Simulation summary

* Mg3ZnO4 [#221], -1% (001) biaxial strain: LDA calculated band gap 2.1 eV